When MoO₆Te in P2₁/c, no. 14 (element: O) is calculated with r²SCAN+U, the surface V_O formation energy is -0.86 eV.

We ran r2SCAN on La₂O₈PbTe in P1̄, no. 2 (element: O) and found that its surface V_O formation energy is 0.89 eV.

We ran r2SCAN on LiLa2CoO6 in R-3 (element: O) and found that its surface V_O formation energy is 0.22 eV.

When O₅TaW in C2/c, no. 15 is calculated with r²SCAN+U, the surface V_O formation energy is 3.95 eV.

We ran r²SCAN+U on β-MnO2 in P42/mnm (element: O) and found that its surface V_O formation energy is 0.33 eV.

When Al₃NiO₁₆V₄ in P1̄, no. 2 (element: O) is calculated with r²SCAN+U, the surface V_O formation energy is -0.13 eV.

When B₂CoO₆V in R3̄, no. 148 (element: O) is calculated with r2SCAN, the surface V_O formation energy is 3.74 eV.

When Co₂La₄LiNaO₁₂ in P2₁/c, no. 14 (element: O) is calculated with r2SCAN, the surface V_O formation energy is -0.11 eV.